BiAuBr6 [P4_2/m] | HSE06 | theoretical least direct gap: 1.89 eV
Rb3WN3 [C2/m] | PBE | theoretical least direct gap: 1.10 eV
CrAsTe3 [P21/m] | r2SCAN+rVV10 | theoretical least direct gap: 0.54 eV
LaMnSbO [P4/nmm] | PBE | theoretical least direct gap: 0.48 eV